DFT results

compound; functional; length of the breaking Al-C bond in the transition state [Å]; abs(ν_imag) at the TS, rigid slab [cm^-1]; q_Bader(ads) at the TS [e]; zero-point vibrational energy correction to the forward reaction barrier [eV]
decomposition of Al(CH3)F* to AlF* + CH3* on D0₂₃-structured (I4/mmm) ZrAl3(110) with Al termination; rev-vdW-DF2; 2.55; 63; -0.82; -0.01